OFR2 run on tetragonal Pd₆Si (P4/mmm), at a pressure of 4 GPa finished: density of states within about 0.2 eV of the Fermi energy = 0.569 states/eV per atom
r²SCAN run on monoclinic Sn₃GaPd₂Ca₂ (Cm), at a pressure of 0.5 GPa finished: density of states within about 0.2 eV of the Fermi energy = 0.341 states/eV per atom
TM run on Ti2CoNiSi2 (R3m), +3% biaxial strain in the (0001) plane, other dimensions held (remark: doubtful: the average over energy may be far from the value at the Fermi level itself, and can even change the other way) finished: density of states within about 0.2 eV of the Fermi energy = 0.714 states/eV per atom
r²SCAN run on rhombohedral CrV₂ZrC₄ (R3m), in the ZrNb₂CrC₄ lattice (remark: doubtful) finished: density of states within about 0.2 eV of the Fermi energy = 0.359 states/eV per atom, spin polarization near E_F = 3.56 %, largest local spin magnetic moment μ_spin = 2.579 μB
rMS-RPBEl run on tetragonal Pd₄TiSc₃ (I4/mmm), +2% biaxial (001) strain at constant perpendicular cell length finished: density of states within about 0.2 eV of the Fermi energy = 0.837 states/eV per atom
TM run on tetragonal AgOsSc₂ (P4/mmm) finished: density of states within about 0.2 eV of the Fermi energy = 0.471 states/eV per atom, mean magnitude of the group velocity on the Fermi surface = 5.369 10⁵ m/s
GGA-PBEsol run on rhombohedral SnZnPb₂S₄ (R3̄m) finished: density of states within about 0.2 eV of the Fermi energy = 0.041 states/eV per atom, Hill shear modulus = 11.51 GPa, modulus of elasticity (Hill average) = 32.65 GPa, elastic stiffness constant C11 = 74.37 GPa, elastic stiffness constant C12 = 66.64 GPa, elastic stiffness constant C13 = 54.45 GPa
r²SCAN run on A15 SnNb₃ (Pm3̄n), +2.4% strain along [001], no Poisson relaxation finished: density of states within about 0.2 eV of the Fermi energy = 1.219 states/eV per atom, strain energy per atom = 4.877 meV/atom, applied uniaxial stress (σ > 0 for tension) = 4.734 GPa
GGA-PBEsol run on cubic Co₄MgCa (F4̄3m), -0.75% uniaxial strain parallel to [001] finished: density of states within about 0.2 eV of the Fermi energy = 1.220 states/eV per atom, spin polarization near E_F = -73.36 %, largest local spin magnetic moment μ_spin = 1.479 μB, MCA energy (positive for easy-axis anisotropy) = -0.013 meV/atom, MAE density (easy axis if positive) = -0.156 MJ/m³, orbital magnetic moment of the most magnetic element = 0.095 μB
r²SCAN run on orthorhombic Ru₂YGeC (Cmcm) finished: density of states within about 0.2 eV of the Fermi energy = 0.481 states/eV per atom
SOGGA run on orthorhombic Fe₂ScY₅O₂ (Amm2) (remark: doubtful: the run may have ended in a false, metastable or unconverged electronic or spin state) finished: density of states within about 0.2 eV of the Fermi energy = 0.719 states/eV per atom, spin polarization near E_F = 3.03 %, largest local spin magnetic moment μ_spin = 0.200 μB
DFT-LDA run on tetragonal ZrFeMnGe₂ (I4̄m2), at a pressure of 6 GPa finished: density of states within about 0.2 eV of the Fermi energy = 0.694 states/eV per atom, spin polarization near E_F = -34.19 %, largest local spin magnetic moment μ_spin = 2.092 μB
GGA-PBEsol run on tetragonal HgRuBa₂N (P4/mmm) finished: density of states within about 0.2 eV of the Fermi energy = 0.508 states/eV per atom
r²SCAN run on RhNi3Al4 (P4/mmm) finished: density of states within about 0.2 eV of the Fermi energy = 0.495 states/eV per atom
GGA-PBEsol run on rhombohedral ZrTaSn₂O₆ (R3m) finished: density of states within about 0.2 eV of the Fermi energy = 0.476 states/eV per atom
rev-vdW-DF2 run on rhombohedral CrP₂Se₆ (R3), ε_biax = +3% in the (0001) plane finished: density of states within about 0.2 eV of the Fermi energy = 0.482 states/eV per atom, spin polarization near E_F = 95.21 %, largest local spin magnetic moment μ_spin = 2.404 μB, strain energy per atom = 9.839 meV/atom, half-trace of the in-plane stress tensor (compression negative) = 2.093 GPa
HSE03 run on trigonal ZrTa₂S₂Se₄ (P3m1) finished: density of states within about 0.2 eV of the Fermi energy = 0.482 states/eV per atom
DFT-LDA run on monoclinic Sb₂AsS₂ (C2/m), ε_biax = +1.5% in the (001) plane finished: density of states within about 0.2 eV of the Fermi energy = 0.019 states/eV per atom
HSE run on MoP (P-6m2), +2.4% shear strain between [11-20] and [0001] finished: density of states within about 0.2 eV of the Fermi energy = 0.289 states/eV per atom, mean magnitude of the group velocity on the Fermi surface = 7.849 10⁵ m/s, strain energy per atom = 4.880 meV/atom, shear component of the stress tensor = 4.621 GPa
DFT-LDA run on hexagonal Pt₂Mo (P6/mmm) finished: density of states within about 0.2 eV of the Fermi energy = 0.743 states/eV per atom, mean magnitude of the group velocity on the Fermi surface = 5.179 10⁵ m/s
r²SCAN run on monoclinic Co₂RhIr₃W₄ (C2) (remark: doubtful) finished: density of states within about 0.2 eV of the Fermi energy = 0.777 states/eV per atom
GGA-PBEsol run on Pb2MgZnSe4 (Pmmm) finished: density of states within about 0.2 eV of the Fermi energy = 0.164 states/eV per atom
SCAN run on tetragonal AlPbPt₆ (P4/mmm) finished: density of states within about 0.2 eV of the Fermi energy = 0.442 states/eV per atom
r2SCAN+rVV10 run on tetragonal InAuPd (I4mm), -2.25% uniaxial strain parallel to [001] finished: density of states within about 0.2 eV of the Fermi energy = 0.342 states/eV per atom, mean magnitude of the group velocity on the Fermi surface = 10.93 10⁵ m/s
GGA-PBEsol run on tetragonal YGe₂ (I4₁/amd), in the YSi₂ lattice finished: density of states within about 0.2 eV of the Fermi energy = 0.356 states/eV per atom
r2SCAN+SOC run on monoclinic MgCa₅ (C2/m) finished: density of states within about 0.2 eV of the Fermi energy = 0.999 states/eV per atom
r²SCAN run on monoclinic Pt₂PdAsTe (P2₁/m) finished: density of states within about 0.2 eV of the Fermi energy = 0.453 states/eV per atom
WC run on hexagonal Al₃Ru (P6₃/mmc) finished: density of states within about 0.2 eV of the Fermi energy = 0.262 states/eV per atom
GGA-PBEsol run on monoclinic Mo₂Sr₂CP₂ (C2/m) finished: density of states within about 0.2 eV of the Fermi energy = 0.646 states/eV per atom
rVV10 run on trigonal Pt₂ReSSe₅ (P3m1) finished: density of states within about 0.2 eV of the Fermi energy = 0.413 states/eV per atom, spin polarization near E_F = 61.60 %, Hill shear modulus = 26.95 GPa, modulus of elasticity (Hill average) = 68.78 GPa, elastic stiffness constant C11 = 139.2 GPa, elastic stiffness constant C12 = 54.66 GPa
rev-vdW-DF2 run on hexagonal WN (P6̄m2) finished: density of states within about 0.2 eV of the Fermi energy = 0.515 states/eV per atom, mean magnitude of the group velocity on the Fermi surface = 7.046 10⁵ m/s
DFT-LDA run on hexagonal AlInV₄C₂ (P6̄m2) finished: density of states within about 0.2 eV of the Fermi energy = 0.576 states/eV per atom